Simulation summary

According to r2SCAN meta-GGA, cadmium diarsenide (CdAs2) (space group Pna21) has an atomic volume of 27.5 Å3/atom.

According to HSE03, CaNi4O8 (calcium nickel oxide) (space group R-3m) has an atomic volume of 11.9 Å3/atom.